bare ruthenium(0001), reaction [CH2O3S]H* + RuO4 → [CH2O3S]ORuO2(OH)* at a full inhibitor layer of methanesulfonic acid (bound by MeSO3H → CH3SO3* + ½ H2; 5.7 per nm²), surface cell area 1.57 nm² by rev-vdW-DF2//r2SCAN+rVV10 (remark: not checked against measurements) → transition-state energy relative to the separated reactants -0.06 eV, reaction energy with the products still adsorbed, referenced to the separated reactants -1.57 eV
TaP (tantalum phosphide) (I41md, #109), free-standing [100] nanowire (d = 1.2 nm), 24-atom Ta12P12 repeat unit by RPBE on rescaled r2SCAN geometries (remark: functionals differ widely on its moments; another spin state competes) → highest atom-resolved magnetic moment 0.23 Bohr magnetons, minimum atomic magnetic moment m_min (negative when opposite to the largest moment) -0.16 Bohr magnetons, summed site magnetic moments Σm_i per 24-atom cell 0.48 Bohr magnetons
shorted capacitor of monoclinic (P21/c) HfO2 (001) between Si-ended CoSi2(001) electrodes, 8 cation planes thick, clamped to the polar phase's lattice, twofold axis a along the polar phase's long axis, fluorite-type CoSi2 strained to fit the film, abrupt single-domain model, at the wider of its two interfaces by r2SCAN+rVV10 (remark: not checked against measurements; the electrode is strained by up to 5.6%) → interlayer spacing between the last cation layer of the film and the first electrode layer 2.61 angstrom, buckling of the interfacial electrode plane 0.14 angstrom, total Bader charge in the interface-side half of the electrode slab 2.60 e/nm², Bader atomic charge averaged over the film's outermost O atoms -1.48 e, z(outermost O) − z(outermost cations) in the film (z pointing outward) 0.98 angstrom
RuSi (ruthenium monosilicide) (Pm-3m, #221), randomly distributed Ru vacancies, 6% of Ru sites, equivalent to 2.8 per 100 total lattice sites, no thermal vibrations, isotropic average by PBEsol + Kubo-Greenwood (remark: not checked against measurements; the extrapolation to zero broadening is over 20% unsure) → ρ_res 14.7 μΩ cm, residual electrical resistivity normalized by defect concentration 5.2 μΩ cm per % of sites